Computed values

We ran RPBE at r²SCAN's lattice on interstitial O next to interstitial O in bixbyite In2O3 (space group Ia-3) (charge -2, C1 symmetry) and found that its length of the defect's shortest oxygen–oxygen bond in a supercell of 80 sites with one k-point is 1.511 Å and its mean oxygen–indium neighbour distance (4 neighbours), defect's O nearest to In, 80-site cell, single-k-point sampling is 2.153 Å.

When a N atom occupying an O lattice site neighboring a Li atom occupying a Ga lattice site in monoclinic gallia (charge 0, spin 1/2, on the O site with 3 Ga at a mean 1.91 Å and the Ga site with 6 O at a mean 2.00 Å, about C1 symmetry, nucleus: O with 3 Ga at 1.83 to 1.94 Å, 2.83 Å from the atom with the most spin) is calculated with DFT-HSE06, the ¹⁷O A_iso is -6.69 MHz, the ¹⁷O anisotropic HFCC A_aniso (A∥ = A_iso + 2A_aniso) is -3.25 MHz, the e²qQ/h for ¹⁷O is 6.73 MHz, the electric field gradient asymmetry parameter is 0.06, the Voronoi spin population of the atom is 0.017 electrons and the net s-electron spin within the atom's projector augmented-wave sphere is 0.001 electrons.

We ran DFT-PBEsol on a single cobalt adatom on Mo(110) whose surface layer is a quarter Ir (remark: not checked against measurements; the added element's arrangement is assumed) and found that its minimum activation energy for surface diffusion by hopping is 0.679 eV.

When ZrC (space group Fm-3m) (in shear on (111) along [11-2], other stresses relaxed) is calculated with DFT-r2SCAN (remark: not checked against measurements; in r2SCAN an instability sets in before the peak), the shear strain (engineering) at peak stress is 45.5 %.